First-principles data

PET-OMat-S (machine-learned potential) gives the ZrO₂ (100) surface (space group P4₂/nmc, #137) (9.1 Å film) a surface energy γ of 1.36 J/m². Experiment gives ZrO2 (tetragonal, P42/nmc) a mean surface energy of 0.9 J/m² (nanostructure, surface enthalpy, nanocrystalline samples, area from XRD crystallite size, oxide melt solution calorimetry).

GGA-PBEsol gives the K2NiF4-type K₂MnF₄ (001) surface (19.7 Å film) a surface energy γ of 0.23 J/m².

GGA-PBE predicts that the FeCoNi (100) surface (space group I4mm, #107) (5.0 Å film) has a surface energy γ of 2.36 J/m².

GGA-PBEsol gives the (100) surface of LiBeAs (space group P4/nmm) (14.9 Å film) a surface energy γ of 0.69 J/m².

PET-OMat-S (machine-learned potential) gives the MgCdSe₂ (010) surface (space group Pmn2₁, #31) (8.5 Å film) a surface energy γ of 0.28 J/m².

MACE-MPA-0 (machine-learned potential) gives the MnP-type WP (100) surface (space group Pnma, #62) (5.7 Å film) a surface energy γ of 2.27 J/m².

PET-OMAD-S (machine-learned potential) gives the Ge₂SiC (11-20) surface (space group R3m, #160) (3.5 Å film) a surface energy γ of 0.77 J/m².

LAK predicts that the (110) surface of AlTaO4 (space group C2/m) (3.6 Å film) (remark: doubtful: it includes the strain energy of another functional's geometry) has a surface energy γ of 0.97 J/m².

GGA-PBE gives the (001) surface of η-AuSn4 (space group Ccce) (13.0 Å film) (remark: doubtful: it includes the strain energy of another functional's geometry) a surface energy γ of 0.43 J/m².

GGA-PBEsol gives the WC-type NbN (11-20) surface (7.3 Å film) a surface energy γ of 3.21 J/m².

PET-OMAD-S (machine-learned potential) predicts that the HfTiN₂ (110) surface (space group P4/mmm, #123) (6.6 Å film) has a surface energy γ of 1.35 J/m².

GGA-PBEsol predicts that the LaRu₂P₂ (101) surface (space group I4/mmm, #139) (7.5 Å film) has a surface energy γ of 1.76 J/m².

GGA-PBEsol predicts that the tetragonal BaO₂ (110) surface (8.0 Å film) has a surface energy γ of 0.44 J/m².

r2SCAN meta-GGA gives the Cd₅S₄Se (11-20) surface (space group R3m, #160) (6.2 Å film) a surface energy γ of 0.47 J/m².

GGA-PBE gives the CdZnSeTe (11-20) surface (space group R3m, #160) (10.5 Å film) (remark: doubtful: it includes the strain energy of another functional's geometry) a surface energy γ of 0.08 J/m².

r2SCAN meta-GGA predicts that the Pt₂GeSi (100) surface (space group Pmma, #51) (9.8 Å film) has a surface energy γ of 0.63 J/m².

PET-OMat-S (machine-learned potential) predicts that the AgTlSe₂ (11-20) surface (space group R3m, #160) (4.3 Å film) has a surface energy γ of 0.14 J/m².

DFT-LDA predicts that the SnSiO₄ (010) surface (space group Cmmm, #65) (6.5 Å film) (remark: doubtful: it includes the strain energy of another functional's geometry) has a surface energy γ of 1.39 J/m².

r2SCAN+rVV10 predicts that the (111) surface of Cu3Ni (space group Pm-3m) (4.1 Å film) (remark: doubtful: it includes the strain energy of another functional's geometry) has a surface energy γ of 2.01 J/m².

PET-OMat-S (machine-learned potential) gives the Rb₄PdPtC₄ (010) surface (space group C2/m, #12) (10.7 Å film) a surface energy γ of 0.26 J/m².

SevenNet-0 (machine-learned potential) gives the GeTiO₄ (100) surface (space group Cmmm, #65) (13.0 Å film) a surface energy γ of 0.46 J/m².

GGA-PBEsol gives the (0001) surface of HfTi3 (space group P63/mmc) (4.7 Å film) a surface energy γ of 1.89 J/m².

GGA-PBEsol predicts that the Au (001) surface (space group I4/mmm, #139) (7.2 Å film) has a surface energy γ of 1.41 J/m². When Au (Fm-3m) is measured, the mean surface energy is 1.4 J/m² (solid-vapor).

SevenNet-0 (machine-learned potential) predicts that the CrSb₂ (010) surface (space group Pnnm, #58) (6.9 Å film) (remark: not the ground state) has a surface energy γ of 0.62 J/m².

spline MEAM (force field) predicts that the body-centered cubic Mo (110) surface (11.2 Å film) has a surface energy γ of 2.62 J/m². As measured, Mo (bcc, Im-3m) has a mean surface energy of 2.2 J/m².

GGA-PBE gives the FeB-type MnB (001) surface (space group Pnma, #62) (8.2 Å film) a surface energy γ of 3.25 J/m².

PBE+D2 predicts that the (10-10) surface of wurtzite AlN (space group P63mc) (8.1 Å film) (remark: doubtful: it includes the strain energy of another functional's geometry) has a surface energy γ of 2.54 J/m².

SevenNet-0 (machine-learned potential) gives the ZnSiO₃ (100) surface (space group C2/m, #12) (17.6 Å film) a surface energy γ of 1.57 J/m².

PBEsol+D3 gives the Bi₂O₂Se (101) surface (space group I4/mmm, #139) (7.4 Å film) (remark: doubtful: it includes the strain energy of another functional's geometry) a surface energy γ of 0.90 J/m².

GGA-PBEsol predicts that the (100) surface of Ni2InBi (space group Pmn21) (8.0 Å film) has a surface energy γ of 1.04 J/m².

DFT-LDA gives the Ni₃Sn₄ (001) surface (space group C2/m, #12) (10.2 Å film) (remark: doubtful: it includes the strain energy of another functional's geometry) a surface energy γ of 1.15 J/m².

PET-OMat-S (machine-learned potential) gives the bcc W (110) surface (4.5 Å film) a surface energy γ of 3.01 J/m². In experiments on W (Im-3m), the mean surface energy is 2.9 J/m² (crystal-vapour).